{"compound": "fluorinated (1̄11) face of monoclinic-phase HfO₂ carrying 18.3 fluorine atoms per square nanometer", "system": "surface Hf atom (bonded to 4 F and 4 O; 2.2 Å below the adsorbate-free surface's top heavy atom) beside intact adsorbed W(CO)6, coverage 0.76 per nm²", "method": "r²SCAN on r²SCAN+rVV10 geometries", "remark": "the surface is metastable, as it has a lower form; a bond of the surface opens; less sure, as electrons probably drifted into a level that the hole pulls down", "Q_Bader of Hf (final state, incl. core-hole charge) [e]": 2.88}